Simulation summary

| Crystal | System | Theory | Remark | one-third of the trace of the ¹⁷O hyperfine tensor [MHz] | ¹⁷O hyperfine coupling A<sub>xx</sub> (smallest-magnitude principal value) [MHz] | ¹⁷O hyperfine principal value (intermediate in magnitude) [MHz] | Largest-magnitude principal value of the ¹⁷O hyperfine tensor [MHz] |
|---|---|---|---|---|---|---|---|
| amorphous InGaZnO4 of low density (4.75 g/cm³) | O atom (neighbours In at 2.00 Å (which has 4 O), In at 2.02 Å (4 O); 1.95 Å from the defect) with the most spin in its sphere at an O vacancy holding one H (charge 0; as H on metal; the missing O was bonded to 3 In; nearest metals In at 2.2 Å, In at 2.3 Å, In at 2.4 Å, Zn at 3.2 Å and In at 3.7 Å) | r2SCAN | not checked against measurements; a learned potential made the glass; it may ionize in a larger cell; this form is never the stable one in HSE06 | -41.0 | -6.0 | -7.0 | -110 |
| amorphous gallium zinc oxide with an atomic Ga:Zn ratio of 2:1 | O atom (neighbours Ga at 1.98 Å (which has 4 O), Zn at 2.03 Å (4 O), Zn at 2.09 Å (4 O), Zn at 2.09 Å (4 O); 2.44 Å from the defect) at an O vacancy holding two H (charge +1; as H2; the missing O was bonded to 2 Ga and 2 Zn; nearest metals Ga at 2.2 Å, Ga at 2.3 Å, Zn at 2.3 Å, Zn at 2.4 Å and Zn at 3.4 Å) | LAK on r2SCAN geometries | not checked against measurements; a learned potential made the glass; this form is never the stable one in HSE06 | -58.5 | -49.9 | -50.0 | -75.7 |
| amorphous indium gallium oxide with an atomic In:Ga ratio of 1:2 | O atom (neighbours Ga at 1.86 Å (which has 3 O), Ga at 1.86 Å (5 O), In at 2.17 Å (5 O); 2.96 Å from the defect) at an O vacancy with one H 2.5 Å away (charge 0; as H on metal; the missing O was bonded to 1 In and 3 Ga; the metals nearest to the vacant site are Ga at 1.8 Å, Ga at 2.0 Å, Ga at 2.3 Å, In at 2.6 Å and Ga at 3.2 Å) | HSE06 on r2SCAN geometries | not checked against measurements; a learned potential made the glass; this form is never the stable one in HSE06 | -40.6 | -33.6 | -33.8 | -54.5 |
| amorphous Ga-Zn oxide (Ga:Zn = 5:1) | O atom (neighbours Ga at 1.90 Å (which has 3 O), Ga at 1.92 Å (4 O), Ga at 1.95 Å (5 O); 6.61 Å from the defect) at an O vacancy (charge +1; the missing O was bonded to 4 Ga; nearest metals Ga at 1.8 Å, Ga at 2.0 Å, Ga at 2.2 Å, Ga at 2.4 Å and Ga at 3.0 Å) | LAK on r2SCAN geometries | not checked against measurements; a learned potential made the glass; this form is never the stable one in HSE06 | -95.0 | -83.0 | -83.0 | -118 |
| amorphous indium gallium zinc oxide with an atomic ratio of In:Ga:Zn = 5:1:6 | O atom (neighbours Zn at 1.97 Å (which has 5 O), In at 2.20 Å (6 O), In at 2.27 Å (4 O), In at 2.28 Å (5 O); 3.11 Å from the defect) at an O vacancy holding one H (charge 0; as H on metal; the missing O was bonded to 2 In and 2 Zn; nearest metals Zn at 1.9 Å, In at 2.0 Å, In at 2.0 Å, Zn at 2.3 Å and Zn at 3.1 Å) | r2SCAN | not checked against measurements; a learned potential made the glass; it may ionize in a larger cell; this form is never the stable one in HSE06 | -76.0 | -59.0 | -59.0 | -110 |
| amorphous In-Ga-Zn oxide (In:Ga:Zn = 2:3:1) | O atom (neighbours Ga at 1.81 Å (which has 3 O), Ga at 2.08 Å (5 O), In at 2.12 Å (5 O); 2.86 Å from the defect) at an O vacancy with one H 2.3 Å away (charge 0; as H on metal; the missing O was bonded to 2 In and 1 Ga; the metals nearest to the vacant site are Ga at 1.6 Å, In at 1.9 Å, In at 3.3 Å, In at 3.4 Å and Ga at 3.6 Å) | LAK on r2SCAN geometries | not checked against measurements; a learned potential made the glass; this form is never the stable one in HSE06 | -54.8 | -37.4 | -38.1 | -88.8 |